LiSrMgSn2 [I-4m2, tetragonal] was studied in r²SCAN, where its small-sphere absorption in water over the 400–700 nm range equals 16 μm²/μm³ and its small-sphere absorption in water over the 700–1350 nm range equals 8.4 μm²/μm³.

Within r²SCAN, Ca2InSi [Amm2, orthorhombic] is found to have a small-sphere absorption in water over the 400–700 nm range of 16 μm²/μm³ and a small-sphere absorption in water over the 700–1350 nm range of 5.3 μm²/μm³.

LuCu2 [Imma, orthorhombic] was studied in r²SCAN, where its small-sphere absorption in water over the 400–700 nm range equals 25 μm²/μm³ and its small-sphere absorption in water over the 700–1350 nm range equals 3.4 μm²/μm³.

Within r²SCAN, MgPd2In2 [P4/mbm, tetragonal] is found to have a small-sphere absorption in water over the 400–700 nm range of 14 μm²/μm³ and a small-sphere absorption in water over the 700–1350 nm range of 4.6 μm²/μm³.

Within r²SCAN, Y3Cu8Al3 [Immm, orthorhombic] is found to have a small-sphere absorption in water over the 400–700 nm range of 21 μm²/μm³ and a small-sphere absorption in water over the 700–1350 nm range of 3.7 μm²/μm³.

CuNb2S6 [C2/m] was studied in r2SCAN+rVV10, where its small-sphere absorption in water over the 400–700 nm range equals 12 μm²/μm³ and its small-sphere absorption in water over the 700–1350 nm range equals 5.4 μm²/μm³.

Y3Mg3Pd2Pt [P-62m, hexagonal] was studied in r²SCAN, where its small-sphere absorption in water over the 400–700 nm range equals 27 μm²/μm³ and its small-sphere absorption in water over the 700–1350 nm range equals 5.8 μm²/μm³.

Within r²SCAN, ZrNiB4 [Pbam] is found to have a small-sphere absorption in water over the 400–700 nm range of 15 μm²/μm³ and a small-sphere absorption in water over the 700–1350 nm range of 6.3 μm²/μm³.

Within r²SCAN, Hf3Zr7 [Immm, orthorhombic] is found to have a small-sphere absorption in water over the 400–700 nm range of 14 μm²/μm³ and a small-sphere absorption in water over the 700–1350 nm range of 4.9 μm²/μm³.

Within r²SCAN, La4Ga3 [R-3, rhombohedral] is found to have a small-sphere absorption in water over the 400–700 nm range of 16 μm²/μm³ and a small-sphere absorption in water over the 700–1350 nm range of 4.5 μm²/μm³.

Within r²SCAN, SrRhGa4 [Cmcm] is found to have a small-sphere absorption in water over the 400–700 nm range of 17 μm²/μm³ and a small-sphere absorption in water over the 700–1350 nm range of 3.7 μm²/μm³.

Within r²SCAN, Sc2Rh5B2Sb [P4/mbm, tetragonal] is found to have a small-sphere absorption in water over the 400–700 nm range of 13 μm²/μm³ and a small-sphere absorption in water over the 700–1350 nm range of 5.3 μm²/μm³.

Within r²SCAN, ScZrPd6 [P4/mmm, tetragonal] is found to have a small-sphere absorption in water over the 400–700 nm range of 7.5 μm²/μm³ and a small-sphere absorption in water over the 700–1350 nm range of 1.4 μm²/μm³.

TiTaAl6 [P4/mmm, tetragonal] was studied in r²SCAN, where its small-sphere absorption in water over the 400–700 nm range equals 7.2 μm²/μm³ and its small-sphere absorption in water over the 700–1350 nm range equals 3.4 μm²/μm³.

Sr2NiAsO6 [Fm-3m, cubic] was studied in r2SCAN+U, where its small-sphere absorption in water over the 400–700 nm range equals 1.7 μm²/μm³ and its small-sphere absorption in water over the 700–1350 nm range equals 17 μm²/μm³.

Within r²SCAN, Rh5Zn6 [Immm] is found to have a small-sphere absorption in water over the 400–700 nm range of 21 μm²/μm³ and a small-sphere absorption in water over the 700–1350 nm range of 5.6 μm²/μm³.